Calculated properties

DD-RSH-CAM run on diamond (carbon), Liᵢ (remark: this charge state isn't settled) finished: shortest Li–C bond length, q = -1 = 1.61 Å